Computed values

formula; space group; system; theory; remark; surface energy [J/m²]
V2Ir3Zn; P4/mmm; (101) surface, 10.7 Å film; DFT-HSE06; doubtful: it includes the strain energy of another functional's geometry; 2.49
TiNi5 intermetallic; Cmmm; (010) facet, d_slab = 5.3 Å; EAM (force field); -; 1.85
AuAgCu2 intermetallic; Pmmm; (110) facet, d_slab = 8.8 Å; r²SCAN+SOC; -; 1.17
PdAg3 intermetallic; Pmmn; (100) facet, d_slab = 11.6 Å; DFT-PBEsol; -; 1.14
MgCdTe2 (magnesium cadmium telluride); C2/m; (010) facet, d_slab = 8.4 Å; DFT-r2SCAN; -; 0.39
Ta4NbW intermetallic; P4/mmm; (110) facet, d_slab = 4.6 Å; PET-OMat-S (machine-learned potential); -; 2.35
Sr2Ta2O7 (strontium tantalum oxide); C2/m; (110) facet, d_slab = 11.2 Å; DFT-HSE06; -; 0.55
AlCuSTe; Cc; (010) facet, d_slab = 15.9 Å; DFT-PBEsol; -; 0.42
CaHgSn intermetallic; P63mc; (10-10) facet, d_slab = 8.3 Å; PET-OMat-S (machine-learned potential); -; 0.76
NbCuAl intermetallic; I4mm; (100) facet, d_slab = 5.7 Å; MACE-MPA-0 (machine-learned potential); -; 1.88
BaCaSn intermetallic; Pnma; (001) facet, d_slab = 19.1 Å; DFT-HSE06; -; 0.57
Nb3Ag2; I4/mmm; (110) surface, 4.7 Å film; WC; doubtful: it includes the strain energy of another functional's geometry; 1.91
TiPtNiZn intermetallic; I-4m2; (100) facet, d_slab = 5.7 Å; DFT-PBEsol; -; 2.25
Sc6Ru5Co intermetallic; Immm; (001) facet, d_slab = 6.7 Å; MACE-MPA-0 (machine-learned potential); -; 1.90
Ti3In; Pm-3m; (111) surface, 11.9 Å film; HSE03; doubtful: it includes the strain energy of another functional's geometry; 1.80
HfTiTaPd; P4mm; (110) surface, 4.6 Å film; HISS; doubtful: it includes the strain energy of another functional's geometry; 2.00